Q: What does vdW-DF-cx give for In2Ga7BN10 (P1, #1) (remark: doubtful: it includes the strain energy of another functional's geometry)?
A: The alloy formation enthalpy from the Cm parent compounds InGa4N5 and InB4N5 is 44.63 meV/atom.